{"compound": "NdSF(001) surface", "space_group": "P4/nmm", "system": "13.6 Å film", "method": "r2SCAN", "remark": "doubtful: the cell isn't fully relaxed", "valence band maximum below the vacuum level [eV]": 6.7}